formula & system & functional & remark & result \\
\hline
clean InP(110) slab & surface In atom (bonded to 3 P, and to O of the adsorbate; 2.5 Å below the adsorbate-free surface's top heavy atom) beside intact adsorbed O2, surface concentration Γ = 0.68 nm⁻² & HSE06 ΔSCF on r2SCAN+rVV10 geometries & its lab check passed, but had no case like this; a bond of the surface opens & In 3d5/2 chemical shift referenced to the substrate's own In 3d5/2 line 0.18 eV \\
a-HfO2 (6.7 OH/nm²) & In atom (bonded to 3 Cl, and to 2 O of the surface) of intact adsorbed InCl3, surface concentration Γ = 0.84 nm⁻² & PBEsol ΔSCF on r2SCAN+rVV10 geometries & not checked against measurements; one small patch, and a learned potential made the glass & In 3d5/2 BE shift from In with 3 bonded Cl neighbors in InCl3 vapor -3.19 eV \\